First-principles data

Si_2Ge≡Ge• dangling bond with added Cl, near the SiO2/relaxed Si0.25Ge0.75(001) interface, depth in Si0.25Ge0.75 = 1.4 Å, relative to interface 1 by hybrid DFT (HSE06) (remark: one site in one model; the site was built around H, so may be tight; a lower structure may be missing; not checked against measurements) -> energy change upon passivation, with atoms supplied by or released as Cl2 molecules and the Fermi energy at the center of the Si0.25Ge0.75 bandgap (negative when exothermic) -1.59 eV, passivation energy using HCl, liberating 1/2 H2, negative when exothermic, with EF at gap centre of Si0.25Ge0.75 -0.61 eV
Ge dangling bond (backed by two O and one Ge) with added Cl near the interface of GeO2 on Ge(001) (model 2), within non-crystalline GeO2, 1.2 Å from interface no. 1 by HISS (remark: one site in one model; the site was built around H, so may be tight; a lower structure may be missing; not checked against measurements) -> reaction energy ΔE for passivation with a reservoir of Cl2 molecules (Fermi level in the middle of the germanium band gap, negative when exothermic) -1.91 eV, energy of passivation by HCl with elimination of 1/2 H2 (EF midway between the Ge VBM and CBM, negative if exothermic) -0.89 eV
Si dangling bond with three C neighbors and an added Cl atom near the polar 4H-SiC/SiO2 interface in model 3, interface 1 (SiO2 on the silicon face, (0001), of 4H-SiC), 0.7 Å into the 4H-SiC by HISS (remark: one site in one model; the site was built around H, so may be tight; a lower structure may be missing; its depth differs with its charge; not checked against measurements) -> passivation reaction energy Er w.r.t. Cl2 molecules, with the Fermi energy at the centre of the 4H-SiC band gap (negative values exothermic) -3.23 eV, HCl-based passivation reaction energy with 1/2 H2 by-product (negative if exothermic), Fermi energy at mid-gap of 4H-SiC -2.21 eV